First-principles data

Sc2C in P-3m1, La substituting for Sc, 1 in 18; DFT (r2SCAN); lattice parameter a 3.348 Å; c 5.700 Å; average of the 3 shortest interatomic distances from the doping site 2.576 Å; volume change per atom 2.232 %
Co1 Cu4 Ni3 in P4mm, no. 99; DFT (r2SCAN); lattice parameter a 3.523 Å; c 7.100 Å
Ag2 Al1 Bi1 S4 in Pmn2₁, no. 31, Pb(Ag), 1 out of 8; DFT (r2SCAN); lattice parameter a 9.075 Å; lattice constant b 6.743 Å; c 6.367 Å; average of the 4 shortest interatomic distances from the doping site 2.848 Å; volume change per atom 1.891 %
HfZr2S6 in P-3m1; DFT (r2SCAN); lattice parameter a 4.703 Å; c 9.142 Å
Ge1 O8 Zr3 in I-42m, no. 121, Mg(Zr) (8-fold site), 1 out of 6; DFT (r2SCAN); lattice parameter a 5.062 Å; c 10.28 Å; average of the 8 shortest interatomic distances from the doping site 2.243 Å; volume change per atom -0.336 %
Cu2 La3 Zn7 in C2/m, no. 12, Au(Cu), 1 out of 6; DFT (PBEsol); lattice parameter a 9.378 Å; lattice constant b 5.416 Å; c 9.254 Å; average of the 6 shortest interatomic distances from the doping site 2.645 Å; volume change per atom 1.106 %
Re1 Se8 Ta3 in Imm2, no. 44; r2SCAN+rVV10; lattice parameter a 3.397 Å; lattice constant b 25.90 Å; c 5.881 Å
C1 In1 Zr3 in Pm-3m, no. 221, Nb(Zr), 4.17% Nb-doped; DFT (r2SCAN); lattice parameter a 4.558 Å; average of the 2 shortest interatomic distances from the doping site 2.244 Å; volume change per atom -0.629 %
C1 Ga2 Mo2 in P6₃/mmc, no. 194, O(C), 12.5% O-doped; DFT (r2SCAN); lattice parameter a 3.000 Å; c 18.29 Å; average of the 6 shortest interatomic distances from the doping site 2.210 Å; volume change per atom -1.135 %
Ag1 Al1 O2 in P6₃/mmc, no. 194, S(O), 1 out of 16; DFT (r2SCAN); lattice parameter a 2.909 Å; c 12.51 Å; average of the 4 shortest interatomic distances from the doping site 2.253 Å; volume change per atom 4.189 %
rock-salt HfC, Zn(Hf), 1 out of 16; DFT (PBEsol); lattice parameter a 4.603 Å; average of the 6 shortest interatomic distances from the doping site 2.350 Å; volume change per atom -0.284 %
ilmenite NiTiO3 in R-3, F substituting for O, 1 in 24; DFT (r2SCAN) (remark: not the ground state); lattice parameter a 5.032 Å; c 13.77 Å; average of the 4 shortest interatomic distances from the doping site 2.151 Å; volume change per atom 0.718 %
Al1 Na1 Po2 in I4/mcm, no. 140; DFT (PBEsol); lattice parameter a 8.334 Å; c 6.951 Å; density 6.438 g cm⁻³; mean nearest-neighbour distance 2.932 Å; minimum nearest-neighbour distance 2.750 Å
CuHfNS in R-3m; DFT (r2SCAN); lattice parameter a 3.634 Å; c 29.39 Å
Br1 H3 O1 in R3m, no. 160, N(O), 1 out of 9; r2SCAN+D3(BJ); lattice parameter a 5.036 Å; c 8.898 Å; average of the 3 shortest interatomic distances from the doping site 1.028 Å; volume change per atom 0.667 %
F2 Pd1 in Pa-3, no. 205, In(Pd), 1 out of 8; DFT (r2SCAN); lattice parameter a 5.350 Å; average of the 6 shortest interatomic distances from the doping site 2.094 Å; volume change per atom 3.267 %
Ge3 Se8 Sn1 in C2, no. 5, Si(Ge) (site 2 of 2), 8.33% Si-doped; hybrid DFT (HSE06); lattice parameter a 8.588 Å; lattice constant b 9.666 Å; c 8.600 Å; average of the 4 shortest interatomic distances from the doping site 2.280 Å; volume change per atom -0.455 %
In2 Pd2 Rh1 Sn1 Y3 in Cm, no. 8; DFT (r2SCAN); lattice parameter a 7.681 Å; lattice constant b 13.26 Å; c 3.804 Å
Y3Sc4AlN8 in P2; DFT (r2SCAN); lattice parameter a 5.671 Å; lattice constant b 6.522 Å; c 5.680 Å
Mo1 Nb1 S8 W2 in Imm2, no. 44, Sb(W), 1 out of 4; r2SCAN+D3(BJ); lattice parameter a 3.295 Å; lattice constant b 24.19 Å; c 5.710 Å; average of the 6 shortest interatomic distances from the doping site 2.550 Å; volume change per atom 4.194 %
Mo1 S4 W1 in Amm2, no. 38, vanadium replacing tungsten, 16.7% V-doped; r2SCAN+D3(BJ); lattice parameter a 3.183 Å; lattice constant b 12.33 Å; c 5.492 Å; average of the 6 shortest interatomic distances from the doping site 2.349 Å; volume change per atom -1.326 %
RuAl6 in Cmcm, Pd substituting for Al (site 3 of 3), 1 in 24; DFT (r2SCAN); lattice parameter a 7.556 Å; lattice constant b 6.521 Å; c 8.802 Å; average of the 11 shortest interatomic distances from the doping site 2.800 Å; volume change per atom -0.012 %
Ga2Al3N5 in I4/mmm; DFT (r2SCAN); lattice parameter a 2.909 Å; c 20.60 Å
Co3N in P6322, S substituting for N, 1 in 6; DFT (r2SCAN); lattice parameter a 4.587 Å; c 4.384 Å; average of the 6 shortest interatomic distances from the doping site 2.077 Å; volume change per atom 4.920 %